Formula; Case; Functional; Remark; Largest void radius at 21% strain (measured to the nearest nucleus) [Å]; Largest lateral slip between neighbouring atoms at 21% strain [Å]
Σ = 5 (210) symmetric tilt boundary about [001] in fcc copper decorated with substitutional magnesium; one Mg atom per 0.14 nm² of GB area, tension normal to the GB at 0 K, lateral lattice parameters fixed, 30-site bicrystal, minimum width 3.6 Å, GB spacing 12 Å, strain relative to the length of the clean bicrystal; r2SCAN meta-GGA; not fully relaxed; 2.8; 1.6